DFT results

delafossite CuInO2, +3.6% [0001]/[1-100] shear strain; SOGGA; energy difference ΔE with respect to the unstrained lattice: 0.900 meV/atom; shear stress σs: 0.581 GPa
InS4Sb (P2/m, #10), ε_[010] = -0.5%, uniaxial; r2SCAN+D3(BJ); energy difference ΔE with respect to the unstrained lattice: 0.210 meV/atom; uniaxial stress σ (positive in tension): -0.589 GPa
cinnabar-type CdTe (P3121, #152), ε_[1-100] = -0.5%, uniaxial; DFT (PBEsol); energy difference ΔE with respect to the unstrained lattice: 0.123 meV/atom; uniaxial stress σ (positive in tension): -0.206 GPa
zinc-blende Si0.5Ge0.5 (F-43m, #216), biaxial ε∥ = -1%, (110) plane; DFT (PBEsol); energy difference ΔE with respect to the unstrained lattice: 2.500 meV/atom; average in-plane stress (σxx + σyy)/2 (tensile > 0): -1.908 GPa
BaWF6 (Fm-3m), -2% uniaxial strain along [001]; vdW-DF3-opt1; energy difference ΔE with respect to the unstrained lattice: 3.900 meV/atom; uniaxial stress σ (positive in tension): -2.792 GPa
CoFe2Ge (P4/mmm, #123), biaxial ε∥ = -1%, (100) plane; PET-OMat-S (machine-learned potential); energy difference ΔE with respect to the unstrained lattice: 1.084 meV/atom; average in-plane stress (σxx + σyy)/2 (tensile > 0): -1.494 GPa
SSe5Sn3 (R3, #146), +3.6% [1-100]/[11-20] shear strain; MACE-MPA-0+D3(BJ) (machine-learned potential); energy difference ΔE with respect to the unstrained lattice: 3.294 meV/atom; shear stress σs: 1.171 GPa
Rb2SeBr4 (I4/mmm), +2% biaxial strain in the (110) plane; SevenNet-l3i5 (machine-learned potential); energy difference ΔE with respect to the unstrained lattice: 1.290 meV/atom; average in-plane stress (σxx + σyy)/2 (tensile > 0): 0.240 GPa
MgS3Se3Zn5 (P3m1, #156), biaxial ε∥ = +1.2%, (0001) plane; r2SCAN meta-GGA; energy difference ΔE with respect to the unstrained lattice: 2.585 meV/atom; average in-plane stress (σxx + σyy)/2 (tensile > 0): 1.564 GPa
B3N2P (I-4m2, #119), +4.5% [100] uniaxial strain, lateral dimensions fixed; PET-OMat-S (machine-learned potential); energy difference ΔE with respect to the unstrained lattice: 23.69 meV/atom; uniaxial stress σ (positive in tension): 20.79 GPa
AsBiO4 (I41/a, #88), biaxial ε∥ = -1%, (110) plane; PET-OMat-S (machine-learned potential); energy difference ΔE with respect to the unstrained lattice: 1.486 meV/atom; average in-plane stress (σxx + σyy)/2 (tensile > 0): -1.891 GPa
ordered Si0.5Sn0.5 (Pmma, #51), biaxial ε∥ = +1.2%, (001) plane; OFR2; energy difference ΔE with respect to the unstrained lattice: 2.782 meV/atom; average in-plane stress (σxx + σyy)/2 (tensile > 0): 1.193 GPa
chalcopyrite MgSiN2 (I-42d), +3% biaxial strain in the (001) plane; vdW-DF2; energy difference ΔE with respect to the unstrained lattice: 11.19 meV/atom; average in-plane stress (σxx + σyy)/2 (tensile > 0): 5.360 GPa
ClNa, biaxial ε∥ = +0.8%, (110) plane; WC; energy difference ΔE with respect to the unstrained lattice: 0.242 meV/atom; average in-plane stress (σxx + σyy)/2 (tensile > 0): 0.384 GPa
ordered In2As0.5P0.5Bi (I-4, #82), biaxial ε∥ = +0.75%, (001) plane; DFT (PBEsol); energy difference ΔE with respect to the unstrained lattice: 0.636 meV/atom; average in-plane stress (σxx + σyy)/2 (tensile > 0): 0.424 GPa
ZrSnO4 (I-4m2), +2.4% biaxial strain in the (001) plane; PET-OMat-S (machine-learned potential); energy difference ΔE with respect to the unstrained lattice: 11.34 meV/atom; average in-plane stress (σxx + σyy)/2 (tensile > 0): 5.161 GPa
ordered SnSe0.5S1.5 (R-3m, #166), biaxial ε∥ = -2.4%, (0001) plane; DFT (PBEsol); energy difference ΔE with respect to the unstrained lattice: 8.066 meV/atom; average in-plane stress (σxx + σyy)/2 (tensile > 0): -2.358 GPa
ordered Sn0.2Ge0.8Se0.8Te0.2 (R3m, #160), biaxial ε∥ = -1.5%, (0001) plane; SevenNet-l3i5 (machine-learned potential); energy difference ΔE with respect to the unstrained lattice: 2.224 meV/atom; average in-plane stress (σxx + σyy)/2 (tensile > 0): -0.919 GPa
LiInTe2 (P-3m1), +1.5% uniaxial strain along [11-20], other dimensions held; r2SCAN meta-GGA; energy difference ΔE with respect to the unstrained lattice: 1.284 meV/atom; uniaxial stress σ (positive in tension): 0.977 GPa
Ga2GeO4 (Ama2, #40), biaxial ε∥ = +2%, (010) plane; GFN1-xTB (tight binding); energy difference ΔE with respect to the unstrained lattice: 5.343 meV/atom; average in-plane stress (σxx + σyy)/2 (tensile > 0): 2.694 GPa
GeMgO8P2 (C2/m, #12), ε_[001] = +1%, uniaxial; r2SCAN-L; energy difference ΔE with respect to the unstrained lattice: 0.219 meV/atom; uniaxial stress σ (positive in tension): 1.159 GPa
Rh10ScZr (C2/m, #12), ε_[100] = -0.75%, uniaxial; PET-OMAD-S (machine-learned potential); energy difference ΔE with respect to the unstrained lattice: 0.610 meV/atom; uniaxial stress σ (positive in tension): -1.832 GPa
ordered GaP0.2As0.8 (I-4m2, #119), biaxial ε∥ = -0.8%, (001) plane; r2SCAN meta-GGA; energy difference ΔE with respect to the unstrained lattice: 1.170 meV/atom; average in-plane stress (σxx + σyy)/2 (tensile > 0): -1.066 GPa
Heusler AlCo2Ti (Fm-3m, #225), ε_[110] = +2%, uniaxial; EAM (force field) (remark: doubtful); energy difference ΔE with respect to the unstrained lattice: -0.277 meV/atom; uniaxial stress σ (positive in tension): 0.181 GPa